Calculated properties

* Ga3O3(PO4) (space group R3m), (31-42) surface: r²SCAN (remark: may be polar) specific surface energy 1.6 J/m²